First-principles data

formula; case; theory; remark; result
β-Si3N4(0001) with 6.0 NH2 and 6.0 NH per nm²; band of the antisymmetric C-H stretch of CH2 bonded to C and Si (one mode per cell) at the reacting site after the step N-H* + Si(nPr)(OMe)3 → N-Si(nPr)(OMe)2* + MeOH, 1.5 nm² cell; rev-vdW-DF2; "not checked against measurements; the product may have lower forms"; infrared intensity (per cell, field normal to the surface) 2.7 km/mol
clean Si(001)-2×1; band of the Si-H stretch of SiH bonded to C and two Si (one mode per cell) at the reacting site after the step Si2H6(g) → Si2H5* + H* (at the two atoms of one dimer (bare Si and bare C)), 2.4 nm² cell; r²SCAN+rVV10; "not checked against measurements; the product may have lower forms"; infrared intensity (per cell, field normal to the surface) 4.8 km/mol
Q³ α-cristobalite SiO₂(101) surface (4.9 SiOH nm⁻²); band of the O-H stretch of weakly hydrogen-bonded OH bonded to Si (one mode per cell) at the reacting site before the step O-Hf(C5H5)(NMe2)(OH)* + H2O → O-Hf(C5H5)(OH)2* + HNMe2 (earlier: HfCp(NMe2)3 binds at O-H and loses NMe2 as HNMe2, then H2O replaces the grafted group's NMe2 with OH, releasing HNMe2), 1.6 nm² cell; DFT (PBEsol); not checked against measurements; infrared intensity (per cell, field normal to the surface) 100 km/mol
hydroxylated (1̄11) face of monoclinic-phase HfO₂ with singly coordinated OH at 2.3 nm⁻² and bridging OH at 2.3 nm⁻²; band of the O-H stretch of OH bonded to Hf (one mode per cell) at the reacting site before the step O-H* + O-MoO2Cl* → (O)2MoO2* + HCl (earlier: MoO2Cl2 binds at O-H and loses Cl as HCl), 1.3 nm² cell; r²SCAN+rVV10; "not checked against measurements; other bonds also changed, which the equation doesn't show"; infrared intensity (per cell, field normal to the surface) 11 km/mol
bare Ru(0001); "band of the rock of CH3 bonded to Ru and Si (the 3rd highest in wavenumber of 3 such; 2 modes per cell) at the reacting site before the step SiMe3* → SiMe2* + Me* (earlier: SiMe3(NMe2) dissociates at its bond to NMe2), 1.0 nm² cell"; DFT (PBEsol); not checked against measurements; infrared intensity (per cell, field normal to the surface) 0.0 km/mol
amorphous InGaZnO₄ with 6.9 OH/nm²; "band of the bend of OH bonded to Ga (the higher in wavenumber of 2 such; one mode per cell) at the reacting site after the step O-ZrCl3* + H2O → O-ZrCl2(OH)* + HCl (earlier: ZrCl4 binds at O-H and loses Cl as HCl), 1.2 nm² cell"; rev-vdW-DF2; "not checked against measurements; one small patch, and a learned potential made the glass; other bonds also changed, which the equation doesn't show; the product may have lower forms"; infrared intensity (per cell, field normal to the surface) 6.3 km/mol
bare W(110); "band of the W-F stretch of F bonded to Mo and W (mixed with the antisymmetric Mo-F stretch of F bonded to Mo and W; 3 modes per cell) at the reacting site after the step MoF6 → MoF5* + F*, 1.1 nm² cell"; DFT (PBEsol); "not checked against measurements; the product may have lower forms"; infrared intensity (per cell, field normal to the surface) 1.4 km/mol
Ge(100)-(2×1), with one SH and one H on each dimer, and every SH on the same side of the row; "band of the Ge-S stretch of S bonded to Ge and Hf (mixed with the Hf-S stretch of S bonded to Ge and Hf; one mode per cell) at the reacting site after the step S-H* + Hf(NMe2)4 → S-Hf(NMe2)3* + HNMe2, 1.3 nm² cell"; r²SCAN+rVV10; "not checked against measurements; the product may have lower forms"; infrared intensity (per cell, field normal to the surface) 45 km/mol
uncovered TiN(100); "band of the Ti-N stretch of N bonded to Hf and five Ti (mixed with the motion of the slab's own bonds; one mode per cell) at the reacting site after the step HfCl4 → HfCl3* + Cl*, 1.2 nm² cell"; DFT (PBEsol); "not checked against measurements; the product may have lower forms"; infrared intensity (per cell, field normal to the surface) 0.1 km/mol
clean Cu(110); "band of the rock of CH3 bonded to N (the 3rd highest in wavenumber of 4 such; one mode per cell) at the reacting site after the step SiMe3(NMe2) → SiMe3* + NMe2*, 1.1 nm² cell"; r²SCAN+rVV10; "not checked against measurements; the product may have lower forms"; infrared intensity (per cell, field normal to the surface) 0.0 km/mol
bare Co(0001); "band of the bend of CH bonded to two C and Co (the 3rd highest in wavenumber of 3 such; 2 modes per cell) at the reacting site after the step aniline → NHPh* + H* (aniline dissociates at a bond to H), 0.8 nm² cell"; r²SCAN+rVV10; "not checked against measurements; the product may have lower forms"; infrared intensity (per cell, field normal to the surface) 15 km/mol
clean α-Al₂O₃(0001) surface; band of the Al-O stretch of O bonded to two Al and Hf (one mode per cell) at the reacting site after the step HfCl4 → HfCl3* + Cl*, 1.4 nm² cell; r²SCAN+rVV10; "not checked against measurements; other bonds also changed, which the equation doesn't show; the product may have lower forms; less sure, as it couples to atoms that were held"; infrared intensity (per cell, field normal to the surface) 60 km/mol
diamond C(111):H surface (one H per top-layer C); "band of the umbrella of CH3 bonded to N (mixed with the antisymmetric deformation of CH3 bonded to N; 6 modes per cell) at the reacting site after the step C-H* + Hf(NMe2)4 → C-Hf(NMe2)3* + HNMe2, 0.9 nm² cell"; DFT (PBEsol); "not checked against measurements; the product may have lower forms; rough, from few k-points"; infrared intensity (per cell, summed over both in-plane directions) 20 km/mol
bare AlN(10-10); "band of the C-H stretch of CH3 bonded to N (the 3rd highest in wavenumber of 6 such; one mode per cell) at the reacting site after the step Hf(NMe2)4 → Hf(NMe2)3* + NMe2*, 0.9 nm² cell"; rev-vdW-DF2; "not checked against measurements; the product may have lower forms"; infrared intensity (per cell, field normal to the surface) 0.1 km/mol
bare Ir(111); band of the antisymmetric deformation of CH3 bonded to C (4 modes per cell) at the reacting site after the step ZnEt2 → ZnEt* + Et*, 1.0 nm² cell; r²SCAN+rVV10; "not checked against measurements; noisy force constants; the product may have lower forms"; infrared intensity (per cell, field normal to the surface) 2.0 km/mol
clean Rh(111); "band of the C-H stretch of CH bonded to two C and Rh (the higher in wavenumber of 2 such; 4 modes per cell) at the reacting site before the step C5H5* + H* → CpH (earlier: CpH dissociates at a bond to H), 1.0 nm² cell"; rev-vdW-DF2; not checked against measurements; infrared intensity (per cell, field normal to the surface) 0.4 km/mol